{"formula": "Mg2ZnO3", "sg": "Immm", "case": "(001) surface, 18.1 Å film", "xc": "DFT-PBE", "ionization potential [eV]": 4.4}
{"formula": "CdHgSTe(11-20)", "sg": "#160", "case": "6.6 Å film", "xc": "DFT-PBEsol", "ionization potential [eV]": 5.4}
{"formula": "hexagonal indium nitride(10-10)", "case": "9.2 Å film", "xc": "DFT-PBEsol", "ionization potential [eV]": 5.2}
{"formula": "zinc metaphosphate(001)", "sg": "#15", "case": "7.1 Å film", "xc": "DFT-PBE", "ionization potential [eV]": 6.9}